{"compound": "low-cristobalite SiO₂(101) carrying 4.9 single (Q³) SiOH groups per 100 Å²", "system": "reaction O-H* + SnCl4 → O-SnCl3* + HCl (first ligand exchange), periodic cell with a 1.63 nm² cross section", "method": "HSE06-D3(BJ)//r2SCAN+rVV10 with a CCSD(T) cluster correction", "remark": "r2SCAN+rVV10 missed its lab check on barriers", "energy barrier relative to the adsorbed reactants [eV]": 0.92, "energy of the activated complex with the isolated reactants taken as zero [eV]": 0.27, "E(TS) − E(adsorbed products) [eV]": 0.46, "overall energy barrier including desorption (largest rise from any state to a subsequent one) [eV]": 0.92}
{"compound": "β-Si₃N₄(0001) surface with 6.0 NH₂/nm² and 6.0 NH/nm²", "system": "reaction N-H* + Sb(OEt)3 → N-Sb(OEt)2* + EtOH (first ligand exchange), 1.50 nm² slab cell", "method": "RPBE//r2SCAN+rVV10", "remark": "r2SCAN+rVV10 missed its lab check on barriers", "activation barrier relative to the adsorbed state [eV]": 1.14, "ΔE‡ measured from the infinitely separated reactants [eV]": 1.59, "reverse activation barrier measured from the adsorbed final state [eV]": 1.02, "overall energy barrier including desorption (largest rise from any state to a later one) [eV]": 1.59}
{"compound": "H-terminated Si(100)-(2×1) (one H per dimer atom)", "system": "etch step H2O2(g) → H2O (near the surface, with no covalent bond to it) + O (on the site's neighbour Si and a further Si), with the surface's Si-Si parted (the first reaction of H2O2 near the Si-Si back bond of (*Si)2(*SiH)SiH; biaxially strained by +2%), periodic slab with a lateral area of 1.23 nm²", "method": "HSE06-D3(BJ)//r2SCAN+rVV10 with a ωB97M-V cluster correction", "remark": "r2SCAN+rVV10 missed its lab check on barriers; another bond may react more easily", "activation barrier relative to the adsorbed reactants [eV]": 1.33, "transition-state energy minus the sum of the isolated reactant energies [eV]": 1.06, "reverse activation barrier [eV]": 6.30, "overall forward barrier (maximum energy rise between any two states in reaction order) [eV]": 1.33}